DFT results

tetragonal Al7Sr2Mg [P-4m2, no. 115], on the lattice of MgLa2Al7; HISS (remark: doubtful); electronic DOS in a window of about ±0.2 eV centered on the Fermi energy: 0.201 states/eV per atom
tetragonal Ag5BrI4 [I4/mmm, no. 139], on the lattice of Na5BrI4; HSE06 hybrid DFT; calculated energy band gap: 2.0 eV